Simulation summary

compound	system	functional	reacting C···H separation at the transition state [Å]	reacting H···Ru separation at the transition state [Å]	reacting C···Ru separation at the transition state [Å]
pristine Ru(0001)	reaction Ru(EtCp)2 → C14H17Ru* + H* (by C-H scission; Ru(EtCp)2 = bis(ethylcyclopentadienyl)ruthenium) at a full inhibitor layer of trimethoxy(propyl)silane (bound by Si(nPr)(OMe)3 → SiC6H15O3* + ½ H2; 1.9 per nm²), less one molecule per cell,, supercell area of 1.57 nm²	r2SCAN+rVV10	1.37	1.74	2.20